DFT results

We ran r2SCAN on Sb migration by the interstitial mechanism in Ti3SiC2 (P63/mmc) and found that its Q_Bader(Sb), lowest-energy state is -0.94 e, its local magnetic moment on Sb in the most stable configuration is 0 μ_B, its defect relaxation volume in the ground state is 16.4 Å³, its shortest Sb-Ti distance in the lowest-energy state is 2.74 Å and its shortest Sb-Si distance in the lowest-energy state is 3.13 Å. We ran r2SCAN on r2SCAN+rVV10 geometries on a Sb atom (in Cl2Sb; bonded to 2 Cl, and to O of the surface) of the adsorbed product of the step O-H* + SbCl3 → O-SbCl2* + HCl on surface-hydroxylated (0001) α-Al2O3 (areal density of bridging OH = 15.3 nm⁻²) (surface coverage 0.73 nm⁻²) (remark: the product may have lower forms; less sure, as electrons probably drifted into a level that the hole pulls down) and found that its Bader charge of Sb with the core hole (hole charge included) is 2.03 e and its screening electrons gained by the adsorbate with the core hole (Bader count, which overstates charge transfer) is 0.35. When interstitial Sb in amorphous Ta75Si25 (geometry-optimized from the largest cavities, site average) is calculated with r2SCAN (remark: a learned potential made the glass), the Bader charge of Sb at the transition state of the easiest hop is -0.87 e, the volume enclosed by the zero-flux surfaces around Sb at the lowest-barrier hop's saddle point is 22.3 Å³, the magnetic moment of Sb at the saddle point of the lowest-barrier hop is 0 μ_B and the NN distance of Sb (saddle point, lowest-barrier hop) is 2.60 Å. When Sb migration by the vacancy mechanism in TaN (P-6m2) (on N's site, paired with a vacancy of N) is calculated with r2SCAN (remark: a structure wasn't relaxed in its final electronic state), the QTAIM (Bader) net atomic charge of Sb at the saddle point is -0.80 e, the local magnetic moment on Sb in the transition state is 0 μ_B, the saddle-point relaxation volume is 23.7 Å³, the d_min(Sb-Ta) at the TS is 2.43 Å and the d_min(Sb-N) at the TS is 2.95 Å. We ran r2SCAN on Sb on Zr's site in amorphous ZrB2 (mean over sites) (remark: a learned potential made the glass) and found that its q_Bader(Sb) is 0.10 e, its Bader atomic volume of Sb is 20.5 Å³, its magnetic moment on Sb is 0 μ_B and its nearest-neighbor distance of Sb is 2.39 Å. When a Sb atom (in C8H23OSb2Si2; bonded to 2 Si and Sb) of the adsorbed product of the step O-Sb(OEt)2* + Sb(SiMe3)3 → O-Sb(OEt)(Sb(SiMe3)2)* + SiMe3(OEt) (earlier: Sb(OEt)3 binds at O-H and loses OEt as EtOH) on α-cristobalite SiO2(101) with 4.9 single silanols per nm² (coverage 0.61 per nm²) is calculated with r2SCAN on r2SCAN+rVV10 geometries (remark: the product may have lower forms; less sure, as electrons probably drifted into a level that the hole pulls down), the Bader charge of Sb with the core hole (hole charge included) is -0.59 e and the screening electrons gained by the adsorbate with the core hole (Bader count, which overstates charge transfer) is 0.12.